S2MoO9 [P-3m1] by DFT (PBEsol) -> ΔH_f -0.81 eV atom⁻¹
ordered Mg₀.₅Zn₀.₅Se [R3m], P = 0.5 GPa by DFT (PBEsol) -> lowest optical phonon frequency at Γ (imaginary shown as negative) 50.28 cm⁻¹
Pd-Co compound PdCo₃ [R3̄m], biaxial ε_∥ = -1.5%, (0001) plane by DFT (PBE) -> average volume per atom 11.9 A^3/atom
Rb2Mn2NiO4 [C2/c] by PBE+U -> largest single-site spin moment (m_max) 4.500 μ_B
rocksalt yttrium monophosphide [Fm3̄m] by PET-OMAD-S (machine-learned potential) -> ΔH_f -1.69 eV atom⁻¹ [expt.: formation enthalpy = -73.7 kcal/mol (NaCl type)]
WSSe [P6̄m2], (0001)-plane biaxial strain: +4.5%, cell clamped out of plane by PBE+D3(BJ) -> energy difference ΔE with respect to the unstrained lattice 56.64 meV per atom, average in-plane stress (tensile positive) 10.17 GPa
MnGaSe2Cl [P2/m] by DFT (PBE) (remark: not the ground state; doubtful: it includes the strain energy of another functional's geometry) -> ΔH_f -0.39 eV atom⁻¹
indium(III) arsenate (InAsO₄) [P3₁21], (0001)-plane biaxial strain: +2.4%, cell clamped out of plane by DFT (PBEsol) (remark: doubtful) -> orientationally averaged effective hole mass (harmonic average) 5.806 m_e
lead tin titanium oxide Pb₂SnTiO₆ [Fm3̄m], P = 3 GPa by HSE06 hybrid DFT -> calculated E_g 4.27 eV
Hg₃S₂Se [P3m1] by B3LYP -> calculated E_g 0.00 eV
2H-silicon carbide, biaxial ε_∥ = +1.5%, (0001) plane by CHGNet 0.3.0 (machine-learned potential) -> energy difference ΔE with respect to the unstrained lattice 4.674 meV per atom, average in-plane stress (tensile positive) 4.684 GPa
YAl2 [Fd-3m], +0.5% biaxial strain in the (001) plane by PW91 -> density of states N(E) averaged over approximately E_F ± 0.2 eV 0.589 states/eV per atom, energy difference ΔE with respect to the unstrained lattice 0.570 meV per atom, average in-plane stress (tensile positive) 0.934 GPa
Zn₃Cd₂S₃Se₂ [R3m] by Stillinger-Weber (force field) -> c44 31.32 GPa
thallium indium phosphide TlIn₂P₃ [P3m1] by r2SCAN meta-GGA -> electron band mass 0.03 m_e
strontium nickel arsenide SrNi₂As₂ [I4/mmm], biaxial ε_∥ = +3%, (001) plane by PET-MAD-S 1.6 (machine-learned potential) (remark: without LO-TO splitting) -> highest-frequency Γ mode without LO–TO splitting 221 cm⁻¹
Ga₂Lu₂P₂SbAs [Pmm2] by SevenNet-0 (machine-learned potential) -> lowest optical phonon frequency at Γ (imaginary shown as negative) 11.86 cm⁻¹